* monoclinic Li2CuPa2S6 (No. 12): HSE06 largest magnitude of the magnetisation integrated over one Pa-centred atomic sphere 0.41 μ_B
* trigonal cuprous phosphide (Cu3P) (No. 164): r2SCAN ρλ along the worst axis 54.0 ×10⁻¹⁶ Ω m²
* monoclinic La4IrAu2 (No. 12): r2SCAN average Bader charge of La 1.22 e, average Bader charge of Ir -2.04 e, average Bader charge of Au -1.41 e
* tetragonal HgGeSb2 (No. 122): r2SCAN+rVV10 zz component of the Sb electric-field-gradient tensor in its principal axis system -21.6 ×10²¹ V/m², electric field gradient asymmetry η at the antimony nucleus 0.72, magnitude of C_Q(Sb) 283 MHz, position of the highest-frequency peak in the antimony NQR spectrum 78.5 MHz